PBEsol run on orthorhombic CoFeRh₈ in Cmmm, #65 finished: average nearest-neighbor distance around Fe (CN = 12) = 2.593 angstrom
rMS-RPBEl run on orthorhombic SSeW in Pnma, #62, two-dimensional structure, thickness of 2 layers finished: E_vac − E_VBM = 5.04 eV
PBEsol run on tetragonal AlRh₄(110) in I4/m, #87, 8.4 Å thick film finished: DOS within ~0.2 eV of EF = 1.332 states/eV per atom
HSE06+D3(BJ) run on monoclinic Hf₂Se₆Sn in C2/m, #12 finished: calculated width of the largest electronic gap close to EF = 0.799 eV, calculated highest occupied to lowest unoccupied eigenvalue gap = 0.799 eV
r2SCAN run on Au5Cu in Cmmm, (100) surface, 9.8 Å film finished: electron work function = 4.94 eV
PBEsol run on hexagonal Ir₃Ru₃V₂ in P-6m2, #187, Au-on-Ir substitution, substituted fraction x = 1/9 finished: DOS within ~0.4 eV of EF = 0.981 states/eV per atom
r2SCAN+rVV10 run on triclinic Bi₃Ca₂Zn₂ in P-1, #2, neutral Ca-on-Zn antisite defect (site 2 of 2), 28-atom supercell, elemental reference states finished: E_f = -0.84 eV
PBEsol run on tetragonal AgAu₄Ni in P4/mmm, #123 finished: C33 = 186.6 GPa, C44 = 59.09 GPa, Hill-averaged Poisson ratio = 0.402, longitudinal sound speed in the polycrystalline material = 3.596 km s⁻¹, transverse wave speed cT in a polycrystalline solid = 1.453 km s⁻¹, Debye temperature ΘD from the average sound velocity = 195.2 K
PBEsol run on rhombohedral CoMo₂NiSi₂ in R3m, #160 finished: DOS within ~0.2 eV of EF = 1.017 states/eV per atom, modulus of rigidity (Hill average) = 66.57 GPa, E_Hill = 181.1 GPa, C11 = 306.7 GPa, C12 = 169.5 GPa, C13 = 175.8 GPa
WC run on trigonal La₃SSe₂ in P-3m1, #164 finished: DOS within ~0.4 eV of EF = 0.593 states/eV per atom
LDA run on monoclinic PdS₆Ta₂ in C2/m, #12, Si-on-S substitution (site 3 of 3), substituted fraction x = 1/18 finished: DOS within ~0.4 eV of EF = 0.219 states/eV per atom
PBEsol run on LaYNi4Ga2 in P-6m2, Zn substituting for Ni (next to 3 Ga, 1 La, 3 Ni and 3 Y), 1 in 16 finished: DOS within ~0.4 eV of EF = 0.635 states/eV per atom